interstitial Y in phosphosilicate glass, one P to every eight Si, EF − E_VBM = Eg/2 by PBEsol on r2SCAN geometries (remark: not checked against measurements; the glass is a bond-switching model) -> most stable charge state 1 e
regular C-C bond with added S near the interface of SiO2 on the polar faces of 4H-SiC (model 4), at a depth of 1.1 Å in 4H-SiC, measured from interface 1 between its Si face (0001) and SiO2 by HSE (remark: one site in one model; one charge is only metastable; this method missed its lab check) -> transition level above valence band of 4H-SiC (-1/-2) 3.56 eV
O dangling bond (backed by one Si) with added H near the interface of amorphous SiO2 on monolayer MoS2, z = 3.4 Å into amorphous SiO2, with z = 0 at interface 2 by HSE06+D3(BJ) (remark: one site in one model; a lower structure may be missing; this method missed its lab check) -> binding energy (positive if bound) relative to interstitial H 5.1 Å into the amorphous SiO2 (Fermi level at the VBM of monolayer MoS2) 3.04 eV, binding energy (positive if bound) relative to interstitial H 5.1 Å into the amorphous SiO2 (Fermi level at mid-gap of monolayer MoS2) 3.90 eV, binding energy (positive if bound) relative to interstitial H 5.1 Å into the amorphous SiO2 (Fermi level at the CBM of monolayer MoS2) 3.45 eV
third transition state in the aqueous cleavage of the Si-O bond of Si(OSiH3)2(OH)-OH (a cluster model of SiO2) by HO2⁻ (keeping its O-O bond), 3 further explicit waters, etchant at 1 mol/L, associative path; at this point: Si-O breaks by ωB97M-V/SMD//B3LYP-D4 -> Si-O Wiberg bond order (bond to the leaving group) 0.25, intrinsic atomic orbital charge on the central Si 1.87 e, intrinsic atomic orbital charge on the leaving O -0.75 e
a bilayer of MoSSe (Se-Mo-S from the bottom) on MoSSe (S-Mo-Se from the bottom) in AbA BcB stacking, at +2% biaxial strain, sites lettered from the bottom, anions in capitals by DFT-LDA (remark: not checked against measurements) -> interlayer spacing between the facing atomic planes 3.054 Å, electrostatic potential step (vacuum above minus below) -61.8 mV, interlayer shear mode of rigid layers 21.9 cm-1, interlayer breathing mode of rigid layers 33.0 cm-1, splitting of the top two valence bands at K 74 meV, mean electrostatic potential at the upper layer's atoms minus the lower's -58.0 mV
native O atom near the a-Al2O3/SnO(001) interface, 3.8 Å into the amorphous Al2O3 from interface 2, total charge +1, reaction: O-H → H on another O, sought towards the channel's middle by r2SCAN+rVV10 (remark: one path at one site in one model; not checked against measurements) -> forward barrier 1.05 eV, reverse barrier 1.34 eV, reaction energy (final less initial state) -0.29 eV
initially bare Ge(100), with buckled dimers (p(2×2)), then modified (added HCl: 6.3 per nm²), recoil ejection of GeHCl2 from the surface, kick along the outward normal to the group GeHCl2 as a whole, which has 1 Ge-Ge bond to the surface and whose Ge lies 1.80 Å below the highest atom, 1.28 nm² cell at 0 K by HSE06 on r2SCAN geometries (remark: the same calculation in r2SCAN missed its lab check on differences between elements' cohesive energies) -> frozen-atom removal energy (to take neutral GeHCl2 far away with every atom frozen) 2.21 eV
amorphous In-Zn oxide (In:Zn = 1:2), O atom (bonded to 2 In and 1 Zn; 3.11 Å from the defect) at an O vacancy holding one H (charge -1; as H on metal; the missing O was bonded to 4 Zn; nearest metals Zn at 1.7 Å, Zn at 1.7 Å, Zn at 1.9 Å, Zn at 2.3 Å and Zn at 3.2 Å) by r²SCAN (remark: such values missed their lab check; a learned potential made the glass; it may ionize in a larger cell; metals trap two of the electrons, and in HSE06 such forms are almost never as stable as charge +1) -> quadrupole coupling C_Q of ¹⁷O 5.21 MHz, field-gradient asymmetry η 0.25
3C-GaP, nearest-neighbor V_P–N_P pair, charge +3, atom: P with 4 Ga at 2.34 to 2.41 Å, 3.8 Å from the defect by PBEsol ΔSCF on r2SCAN geometries (remark: such values missed their lab check, which had only other elements; one k-point can split like atoms by about 0.3 eV) -> core-level P 2p binding-energy shift (relative to the perfect crystal) 0.91 eV
amorphous Ga-Zn oxide (Ga:Zn = 1:5), O atom (bonded to 4 Zn; 3.19 Å from the defect) at interstitial H (charge +1; as a hydroxyl; nearest metals Zn at 2.3 Å, Zn at 2.3 Å, Zn at 2.5 Å, Zn at 2.6 Å and Zn at 2.6 Å) by HSE06 on r2SCAN geometries (remark: such values missed their lab check; a learned potential made the glass) -> quadrupole coupling C_Q of ¹⁷O 2.92 MHz
V at the Σ11 (113)[1-10] symmetric tilt grain boundary in fcc Rh, one solute atom per 0.84 nm² by r²SCAN (remark: not checked against measurements) -> free-surface segregation energy from a substitutional site in bulk Rh (negative if bound) (solute at its most stable site on either fracture surface) -0.12 eV
conversion of Co(CH2CHCH2)(CO)3(g) + 3 O3(g) into elemental Co(s) + 6 CO2(g) + 5/2 H2(g) by rev-vdW-DF2 (remark: this method missed its lab check, putting depositions too far uphill) -> electronic reaction energy -22.91 eV, reaction free energy with each gas at 1 bar (200 °C) -25.62 eV, reaction free energy with each gas at 1 bar (300 °C) -26.12 eV, reaction free energy with each gas at 1 bar (400 °C) -26.63 eV
near-interface indium dangling bond (backed by two arsenic atoms and one oxygen atom) in a stack of Al2O3 on indium-terminated InAs(001), 0.7 Å into the InAs from interface 2, the lower cation-terminated (001) face of InAs against Al2O3, total charge +1, reaction: In-H → bare In + H in a nearby bond by HSE06 + transition-state theory with a kT/h prefactor (remark: one path at one site in one model; the atom ends bonded to another, not bare; may include a change elsewhere in the stack; not checked against measurements) -> log10 of the zero-point-corrected reverse rate per second (at 125 °C) -0.7, log10 of the zero-point-corrected reverse rate per second (at 400 °C) 5.1
normal spinel MgAl2O4, Pb_Al by DD-RSH-CAM -> distance from the Pb atom to its nearest neighbour, O (charge +1) 2.09 Å, displacement of the Pb atom from the lattice site (charge +1) 0.00 Å, distance from the Pb atom to its nearest neighbour, O (charge -1) 2.33 Å, displacement of the Pb atom from the lattice site (charge -1) 0.10 Å, distance from the Pb atom to its nearest neighbour, O (charge -2) 2.36 Å, displacement of the Pb atom from the lattice site (charge -2) 0.00 Å
intermediate of the gas-phase ligand exchange Ta((CH3)3CN)(N(CH3)2)3 + Al(CH3)2Cl → Ta((CH3)3CN)(N(CH3)2)2Cl + Al(N(CH3)2)(CH3)2, spin singlet, original and newly formed bonds coexisting by ωB97X-D3(BJ) -> Al-N distance (bond that the reaction forms) 1.94 Å, Al-N Mayer bond order (bond that the reaction forms) 0.62
beta-Ga2O3, nearest-neighbor V_Ga–S_O pair, Ga site of CN 4 (mean Ga–O 1.84 Å) plus O site of CN 4 (mean O–Ga 2.01 Å), net spin 1 μB at charge +2, 0 μB at charge +1, metastable at charges +2 and +1 by HISS (remark: it has rearranged away from the named sites; one charge is never the lowest (negative U); the same atoms are lower as another defect; such values missed their lab check) -> vertical emission energy if radiative (electron capture at charge +2) 1.62 eV, vertical photoionization energy (electron release from charge +1) 4.45 eV
gas-phase conversion of SiH2FN(CH3)2 to SiHF2N(CH3)2 via protonolysis by HF with release of H2 by CCSD(T)//ωB97X-D3(BJ) -> reaction enthalpy at 298 K -145.5 kJ/mol
HBr-adsorbed GaAs(110) (surface density 2.2 HBr nm⁻², no preadsorbed species), removal of one surface atom as GaBr3(g), cell area 1.35 nm² by r2SCAN+rVV10 (remark: not checked against measurements; an upper bound) -> removal energy (at the easiest site found, with any ligands taken from the surface) 3.41 eV
TiF4/SiH3Cl thermal ALD of TiSi2 on Si/Ti-terminated C54-TiSi2(131) (a < b < c axes), doses: 10 Pa for 2 s then 100 Pa for 10 s, with 5 s purges by a mean-field microkinetic model on r2SCAN+rVV10//rev-vdW-DF2 (worse than guessing on published processes) (remark: this model missed its lab check; some by-products' volatility is assumed; saturation is unsure, as dense layers rebuild the surface; no growth of TiSi2; that may be false, as this functional puts deposition too far uphill; the outcome rests on a by-product's vapour pressure, which is very unsure) -> net Si growth per cycle (400 °C) 0.0082 atoms/nm², net Ti growth per cycle (400 °C) 0.00 atoms/nm²
HfO2/SiO2/(110) Si heterostructure, Hf atom (bonded to 6 O at 1.94 to 2.44 Å; 2.0 Å from the defect's centre; 3.4 Å into the amorphous HfO2 from the SiO2/HfO2 interface nearest the channel's upper face) at an O vacancy (charge +2; 3.5 Å into the amorphous HfO2 from the SiO2/HfO2 interface nearest the channel's upper face) in a stack by HSE06 ΔSCF (remark: atoms' shifts narrowly missed their lab check; one small model of the interface; includes a wider rearrangement of the stack; atoms move off their sites; the defect has rebonded away from its first site; without the defect, a final state kept from drawing electrons into an empty level; a final state kept from drawing electrons into an empty level; the frozen core made Hf's shifts 21% too large in test molecules) -> core-level Hf 4f binding-energy shift (relative to the same atom without the defect) 0.56 eV
amorphous InGaZnO_x (In/Ga/Zn molar ratio 2/3/1), Ga atom (neighbours O at 1.89, 1.91, 1.94, 1.94 and 2.19 Å; nearest metal Ga at 3.05 Å), quenched structure 5, no defects by r²SCAN (remark: not checked against measurements; a learned potential made the glass) -> initial-state Ga 1s binding-energy shift (relative to its element's mean in the defect-free film) 0.31 eV
[Zn(C2H6O7P2)(H2O)4] in water, octahedral, singlet, ligand bound by 2 phosphoryl O, protonated at alcohol O and phosphoryl O ×2; ligand, in any protonation state: 1-hydroxyethane-1,1-diphosphonate by ωB97M-V/SMD//B3LYP-D4 with 12 explicit outer waters -> total intrinsic atomic orbital charge on the outer waters 0.14 e
monoclinic ZrO2 (P21/c), Ag_Zr, spin state with total moment 0 μB for defect charge -1 and 1 μB for defect charge -2 by HISS (remark: the host also self-traps holes; such barriers missed their lab check, and real ones can be far lower) -> classical capture barrier from the configuration-coordinate curves (hole capture at charge -2) 0.28 eV, Marcus capture barrier (hole capture at charge -2) 0.20 eV
amorphous InGaZnO_x (In/Ga/Zn molar ratio 2/1/3), O atom (bonded to 2 In and 1 Zn; 3.81 Å from the defect) at an O vacancy holding one H (charge +1; as H on metal; the missing O was bonded to 4 In; nearest metals In at 2.1 Å, In at 2.2 Å, In at 2.4 Å, In at 2.7 Å and Zn at 3.0 Å) by r²SCAN (remark: not checked against measurements; a learned potential made the glass; without the cell's charged background, about 0.2 eV higher per unit of positive charge; with the core hole its sign may differ) -> initial-state O 1s binding-energy shift (relative to its element's mean in the defect-free film) -0.33 eV, initial-state O 1s binding-energy shift (relative to the same atom without the defect) 0.18 eV
Os (P63/mmc), potassium diffusion via vacancies, substitutional on the Os site, paired with V_Os by r²SCAN -> Bader charge of K (in the lowest state) 0.50 e, magnetic moment of K (in the lowest state) 0 μB, relaxation volume (in the lowest state) 2.8 Å³, shortest K-Os distance (in the lowest state) 2.53 Å
AlAs (F-43m), vacant Al site at the Al-core 90° Shockley partial dislocation, Burgers vector 1/6⟨112⟩, line along ⟨110⟩, glide plane (111), core structure: glide set, with the double-period reconstruction, one defect per 16.1 Å of line by r²SCAN -> distance of its best site from the core's centre (charge +1) 0.9 Å, excess Voronoi volume of its best site in the clean core (charge +1) 1.8 %
Au (Fm-3m), La_Au by optB86b-vdW on r2SCAN geometries (remark: not checked against measurements) -> solution energy (against bulk La) -1.88 eV
a 5-atom Zn cluster on Mo(110), with half a layer of O in threefold hollows (2×1), lowest form found, unreacted with the surface by GGA-PBEsol (remark: the same calculation in r2SCAN+rVV10 missed its lab check; a larger cell may hold a lower, longer shape; rests on an intact structure that is metastable against reacting with the surface; the flat form isn't level) -> energy to detach one atom as an isolated adatom 0.44 eV
I adsorbed on clean W(110), coverage 1.2 nm⁻², reaction 1/2 I2(g) → I(surface), cell area 0.85 nm² by RPBE//r2SCAN+rVV10 (remark: r2SCAN+rVV10 missed its lab check) -> mean reaction energy (from zero up to this coverage) -1.96 eV
interstitial O near the interface of amorphous SiO2 on amorphous InGaZnO4, 1.2 Å into the amorphous InGaZnO4 from interface 1, bonded to 1 In + 1 O at charge +2, bonded to 2 Ga + 1 In at charge -2 by HSE (remark: one site in one model; a metastable level; not converged with the cell's size; this method missed its lab check) -> transition level above valence band of amorphous InGaZnO4 (-1/-2) 1.56 eV, transition level below conduction band of amorphous InGaZnO4 (-1/-2) 1.06 eV, transition level above valence band of amorphous SiO2 (-1/-2) 1.94 eV, transition level below conduction band of amorphous SiO2 (-1/-2) 5.53 eV
ruthenium thermal ALD on Ru(10-11), metal precursor dicarbonyl(cyclopentadienyl)(ethyl)ruthenium(II), co-reactant CH3OH, doses: 10 Pa for 2 s then 100 Pa for 10 s, with 5 s purges by a mean-field microkinetic model on optB88-vdW//rev-vdW-DF2 (worse than guessing on published processes) (remark: this model missed its lab check; the model has no sink for the precursor's carbon, so any that stays limits growth; no growth of Ru, with solid C favoured; that may be false, as this functional puts deposition too far uphill) -> net Ru growth per cycle (100 °C) 0.00 atoms/nm², net Ru growth per cycle (200 °C) 0.00 atoms/nm², net Ru growth per cycle (300 °C) 0.00 atoms/nm², net Ru growth per cycle (400 °C) 0.00 atoms/nm²
aqueous Si-H bond oxidation of SiF3-H by H2O2 (with HCl), 3 extra explicit H2O, preassociated etchant at 1 mol/L, multistep oxidation by PBE0-D3(BJ)/SMD//B3LYP-D4 (remark: this method missed its lab check) -> Gibbs energy barrier at 25 °C (largest rise from the reactants or any minimum reached first) 79.1 kJ/mol, log10 of the Eyring rate per bond in s⁻¹ (25 °C, 1 mol/L of preassociated etchant) -1.1